DFT results

We ran r²SCAN on Zr-site Hf (Hf_Zr) in ZrIrPt2 [No. 123] (1/8 substitution) and found that its density of states N(E) averaged over approximately E_F ± 0.4 eV is 0.516 states/eV per atom. When Cr2Al3 [No. 213] is calculated with GGA-PBEsol, the density of states N(E) averaged over approximately E_F ± 0.4 eV is 0.796 states/eV per atom, the polycrystalline shear modulus in the Voigt-Reuss-Hill approximation is 70.39 GPa, the Young's modulus E in the Hill approximation is 183.8 GPa, the elastic stiffness coefficient c11 is 240.1 GPa, the elastic stiffness coefficient c12 is 116.7 GPa and the elastic stiffness coefficient c44 is 76.85 GPa. We ran MACE-MPA-0 (machine-learned potential) on NbAu2Ag [No. 160] and found that its frequency of the lowest Γ-point optical mode (negative values denote imaginary frequencies) is 45.98 cm-1. We ran r2SCAN+SOC on the (110) surface of Ir2ZnAl [Fm-3m] (8.5 Å film) and found that its density of states N(E) averaged over approximately E_F ± 0.2 eV is 0.542 states/eV per atom. When Cd substituting for Mg (next to 3 Ca, 1 Mg and 12 Zn) in CaMg3Zn8 [Cm] (1 in 9) is calculated with LDA, the density of states N(E) averaged over approximately E_F ± 0.4 eV is 0.305 states/eV per atom. We ran HSE on C-site Se (Se_C) in Zr3AlC2 MAX phase [No. 194] (1/12 substitution) and found that its density of states N(E) averaged over approximately E_F ± 0.4 eV is 0.238 states/eV per atom. We ran PET-MAD-S 1.6 (machine-learned potential) on TlHgCl3 [No. 62] and found that its enthalpy of formation is -0.99 eV per atom. We ran r2SCAN+rVV10 on Li-site Zn (Zn_Li) (6-fold site) in Li2MgCoF6 [No. 146] (1/8 substitution) and found that its substitution energy E_sub is 3.79 eV. When the neutral S vacancy (V_S) (site 4 of 10) in NbTi2Mo2S10 [No. 8] (30-atom supercell, referenced to the pure elements) is calculated with PET-OMAD-S (machine-learned potential) (remark: doubtful: it includes the strain energy of another functional's geometry), the E_f is 2.48 eV. We ran r²SCAN on Cd5Zn2Se7 [No. 160] and found that its cell length a is 4.232 Å and its cell parameter along the c axis is 73.21 Å. We ran r²SCAN on the TiCoGa2(001) surface [No. 63] (12.3 Å slab) and found that its work function is 4.41 eV. When a neutral O vacancy (site 4 of 5) in La2BiO5 [C2] (32-atom cell) is calculated with r²SCAN, the displacement d_max of the most displaced host atom is 1.122 Å.